Simulation summary

With r2SCAN, we obtain for DB_Si (Ge2Si back-bond configuration) near the Si0.75Ge0.25(001)/SiO2/HfO2 interface (Si0.75Ge0.25 at the in-plane lattice constant of Si) (0.6 Å into the Si0.75Ge0.25 from interface 4, the lower (001) face of Si0.75Ge0.25 against SiO2, total charge +1, reaction: Si-H → H in one of that atom's back bonds) (remark: one path at one site in one model; a carrier stays in the bands, so the reacting atoms have another charge; the same calculation in HSE06 missed its lab check) a ΔE‡ (forward) of 1.48 eV, an Ea,rev of 0.23 eV and a reaction energy, ΔE of 1.25 eV.
With r2SCAN+rVV10, we obtain for the near-interface indium dangling bond (backed by two phosphorus atoms and one oxygen atom) in a stack of Al2O3 on indium-terminated InP(001) (0.4 Å into the InP from interface 2, the lower cation-terminated (001) face of InP against Al2O3, total charge 0, reaction: In-H + H′2 → In-H′ + HH′) (remark: one path at one site in one model; not checked against measurements) a ΔE‡ (forward) of 0.64 eV.
Calculations on an As dangling bond (backed by one As, one Ga and one In) near the interface of Al2O3 on As-terminated In0.5Ga0.5As(001) (1.3 Å into the In0.5Ga0.5As from interface 1, the upper As-terminated (001) face of In0.5Ga0.5As against Al2O3, total charge 0, reaction: As-H + NH3 → As-NH2 + H2) with r2SCAN (remark: one path at one site in one model; may include a change elsewhere in the stack; not checked against measurements) yield a ΔE‡ (forward) of 2.08 eV, an Ea,rev of 0.98 eV and a reaction energy, ΔE of 1.10 eV.
With r2SCAN, we obtain for an N vacancy near the interface of pseudomorphic Al0.25Ga0.75N on GaN(0001) (3.5 Å into the Al0.25Ga0.75N from interface 1, the Ga face, (0001), of GaN against Al0.25Ga0.75N, total charge +1, reaction: the N vacancy + H2 → 2 H on its cations) (remark: one path at one site in one model; the H2 is bound to the site; not checked against measurements) a ΔE‡ (forward) of 0.14 eV, an Ea,rev of 1.84 eV and a reaction energy, ΔE of -1.70 eV.
With r2SCAN, we obtain for a Si dangling bond back-bonded to three O atoms near the Si(001)/SiO2 interface, model 2 (2.6 Å into the amorphous SiO2 from interface 1, total charge 0, reaction: Si-Cl + H2O → Si-OH + HCl) (remark: one path at one site in one model; not checked against measurements) a ΔE‡ (forward) of 1.13 eV, an Ea,rev of 1.55 eV and a reaction energy, ΔE of -0.42 eV.
With r2SCAN+rVV10, we obtain for oxygen vacancy near the a-La2O3/a-SiO2 interface (1.2 Å into the amorphous SiO2 from interface 1, total charge 0, reaction: Si-Si + HF → Si-F + H-Si) (remark: one path at one site in one model; may include a change elsewhere in the stack; not checked against measurements) a ΔE‡ (forward) of 1.53 eV.
With RPBE, we obtain for threefold-coordinated Si atom bonded to two Si and one O, close to the HfO2/Si(001) interface (0.6 Å into the Si from interface 2, the lower (001) face of Si against HfO2, total charge 0, reaction: Si• + H2O → Si-OH + H) (remark: one path at one site in one model; the released atom ends up bonded, not free; the start was held apart, and is no minimum; more than one step, with one saddle converged; the path dips below its start; not checked against measurements) a ΔE‡ (forward) of 0.56 eV.
With RPBE, we obtain for a regular Si-O bond near the interface of orthorhombic HfO2(100) on amorphous SiO2 (0.6 Å into the amorphous SiO2 from interface 1, total charge 0, reaction: Si-O + H2 → Si-H + H-O) (remark: one path at one site in one model; may include a change elsewhere in the stack; not checked against measurements) a ΔE‡ (forward) of 2.80 eV, an Ea,rev of 0.59 eV and a reaction energy, ΔE of 2.21 eV.
Calculations on an O vacancy near the interface of Al2O3 on As-terminated GaAs(001) (5.9 Å into the amorphous Al2O3 from interface 1, the upper As-terminated (001) face of GaAs against Al2O3, total charge +1, reaction: H in the O vacancy → the vacancy + H on a nearby anion) with HSE06 (remark: one path at one site in one model; may include a change elsewhere in the stack; not checked against measurements) yield a ΔE‡ (forward) of 2.63 eV.
With r2SCAN+rVV10, we obtain for a Ge dangling bond (backed by two Si and one Ge) near the interface of SiO2 on relaxed Si0.5Ge0.5(001) (1.4 Å into the Si0.5Ge0.5 from interface 1, total charge 0, reaction: Ge• + H2O → Ge-OH + H) (remark: one path at one site in one model; the released atom ends up bonded, not free; more than one step, with one saddle converged; not checked against measurements) a ΔE‡ (forward) of 1.57 eV and an Ea,rev of 0.84 eV.
With RPBE, we obtain for an O vacancy near the interface of SiO2 on the polar faces of Al0.25Ga0.75N (5.9 Å into the amorphous SiO2 from interface 1, the metal face, (0001), of Al0.25Ga0.75N against SiO2, total charge 0, reaction: among the atoms of Si-Si + H2, a step that breaks H-H and forms Si-H and Si-H) (remark: one path at one site in one model; a more direct path may be much lower; may include a change elsewhere in the stack; the reactants have a lower arrangement; not checked against measurements) a ΔE‡ (forward) of 1.63 eV.
Calculations on an O vacancy near the interface of orthorhombic Hf0.5Zr0.5O2(100) on amorphous SiO2 (5.0 Å into the amorphous SiO2 from interface 1, total charge 0, reaction: Si-Si + HF → Si-F + H-Si) with r2SCAN (remark: one path at one site in one model; may include a change elsewhere in the stack; not checked against measurements) yield a ΔE‡ (forward) of 1.27 eV, an Ea,rev of 3.07 eV and a reaction energy, ΔE of -1.81 eV.